Task: estimate the DFT-r2SCAN result for Cr$_{3}$C$_{2}$ (space group R$\bar{3}$c).
Answer: lowest Γ-point phonon frequency excluding acoustic modes (imaginary reported as negative) -118.0 cm-1

Task: estimate the DFT-HSE06 result for Ir$_{3}$RhP$_{8}$ (space group P1).
Answer: mean separation ⟨d⟩ between iridium and its 6 closest neighbors 2.361 Å

Task: estimate the SG4 result for the (311) surface plane of L12 Pt$_{3}$In (3.6 Å slab).
Answer: density of states N(E) averaged over approximately E$_{F}$ ± 0.2 eV 0.833 states/eV per atom

Task: estimate the r²SCAN+D3(BJ) result for an isolated sheet of TiTe$_{2}$ (space group P6$_{3}$mc) (2-layer).
Answer: energy of cleavage 0.42 J/m²

Task: estimate the DFT-HSE06 result for Ni substituting for Mg in Mg2C3 (space group Pnnm) (25% Ni).
Answer: theoretical maximum gap around the Fermi energy 1.033 eV and theoretical energy gap between occupied and unoccupied states 0.000 eV

Q: What does DFT-r2SCAN give for the (11-20) surface of HfTi2C2N (space group P3m1) (4.7 Å film)?
A: The work function Φ is 3.67 eV.

Q: What does DFT-r2SCAN give for Al$_{2}$PN (space group P4/mmm)?
A: The cell volume per atom is 12.4 A^3/atom.

Task: estimate the DFT-HSE06 result for the point defect V$_{\mathrm{Te}}^{0}$ in LaTeO$_{4}$F (space group C2/m) (supercell size: 28 atoms, reference: pure elements) (remark: doubtful).
Answer: E$_{f}$ 5.75 eV

Q: What does MS-B86bl give for the (11-20) surface of BaZnGe (space group P63/mmc) (8.8 Å film) (remark: doubtful: it includes the strain energy of another functional's geometry)?
A: The specific surface energy is 0.65 J/m².

Task: estimate the r²SCAN+rVV10 result for Rb$_{2}$CaZn$_{2}$Se$_{4}$ (space group C2/m).
Answer: E$_{f}$ -1.39 eV/atom

Q: What does PET-OMat-S (machine-learned potential) give for LaRh$_{2}$SbAs (space group P4/nmm)?
A: The lowest Γ-point phonon frequency excluding acoustic modes (imaginary reported as negative) is 61.28 cm-1.

Task: estimate the DFT-HSE06 result for the point defect V$_{\mathrm{Ag}}^{0}$ in ordered Mg$_{2.5}$Zn$_{0.5}$Ag (space group Pbam) (supercell size: 32 atoms, reference: pure elements) (remark: doubtful: it includes the strain energy of another functional's geometry).
Answer: E$_{f}$ 0.77 eV

Q: What does DFT-PBEsol give for a thin (100)-oriented layer of PdAu$_{4}$In (thickness ≈ 9 Å, indices referred to the ordered cell)?
A: The cell length a is 4.125 Å, the b is 5.707 Å, the avg. NN distance r$_{NN}$ is 2.787 Å and the height difference Δz between the highest and lowest atoms is 7.011 Å.

Q: What does DFT-HSE06 give for the point defect Cu$_{\mathrm{Mg}}$ in MgY$_{2}$Te$_{4}$ (space group I4$_{1}$/amd) (site fraction 1/4) (remark: doubtful: it includes the strain energy of another functional's geometry)?
A: The substitution energy E$_{sub}$ is 2.63 eV.

Q: What does DFT-HSE06 give for the (11-20) surface of Hf2N2Se (space group P63/mmc) (7.2 Å film)?
A: The ionisation energy is 6.59 eV.

Q: What does PET-OMat-S (machine-learned potential) give for the (010) surface plane of Ta$_{2}$Co$_{3}$Cu$_{3}$ (space group Cm) (5.4 Å slab)?
A: The specific surface energy is 2.35 J/m².

Q: What does revTPSS give for the point defect Pt$_{\mathrm{Au}}$ (site 4 of 4) in Au$_{4}$In$_{3}$Sn$_{3}$ (space group P3m1) (with 25% platinum)?
A: The density of states N(E) averaged over approximately E$_{F}$ ± 0.4 eV is 0.349 states/eV per atom.

Q: What does HSE06+BSE give for Mg$_{8}$N$_{4}$HF$_{3}$ (space group R$\bar{3}$m)?
A: The binding energy E$_{bind}$ of the lowest momentum-direct exciton is 0.614 eV, the energy of the first bright exciton is 2.836 eV, the energy at which optical absorption first reaches 10 per micrometre is 2.754 eV, the optical reflectance for 589 nm light is 12.76 % and the RI at 589 nm is 2.111.

Q: What does r²SCAN+SOC give for the (101) surface of PtCu4 (space group I4/mmm) (10.8 Å film)?
A: The work function Φ is 4.74 eV.

Q: What does r²SCAN+rVV10 give for the point defect Mn$_{\mathrm{W}}$ (next to 3 Mo, 4 Ta and 7 W) in Ta$_{2}$W$_{4}$Mo (space group R$\bar{3}$m) (site fraction 1/16)?
A: The density of states N(E) averaged over approximately E$_{F}$ ± 0.4 eV is 0.393 states/eV per atom.

Task: estimate the MS1 result for the point defect V$_{\mathrm{Sr}}^{0}$ (site 1 of 4) in Sr$_{4}$Ti$_{4}$O$_{11}$ (space group Pmm2) (supercell of 38 atoms).
Answer: density of states N(E) averaged over approximately E$_{F}$ ± 0.4 eV 0.113 states/eV per atom, spin polarisation of the electronic states near the Fermi level 36.75 %, total spin magnetic moment of the cell 1.998 Bohr magnetons and maximum site-projected spin moment 0.181 Bohr magnetons

Q: What does rVV10 give for Sn$_{2}$TeSe$_{6}$ (space group C2/m) (remark: without LO-TO splitting)?
A: The ω$_{max}$(Γ) is 221 cm-1.

Task: estimate the DFT-PBEsol result for the (100) surface plane of YNi$_{2}$Al$_{2}$ (space group I4/mmm) (3.9 Å slab).
Answer: density of states N(E) averaged over approximately E$_{F}$ ± 0.2 eV 1.098 states/eV per atom

Task: estimate the DFT-PBEsol result for Cd$_{2}$Si$_{2}$AsP$_{3}$ (space group C2).
Answer: harmonic average of the effective mass of holes over crystal directions 0.224 m_e, arithmetic mean of the Voigt and Reuss shear moduli 38.19 GPa, modulus of elasticity (Hill average) 98.58 GPa, highest Gamma-point phonon wavenumber of the calculated cell 472.9 cm-1, excess enthalpy over a mechanical mixture of I$\bar{4}$2d CdSiP$_{2}$ and I$\bar{4}$2d CdSiAs$_{2}$ 3.175 meV/atom and ν$_{H}$ 0.291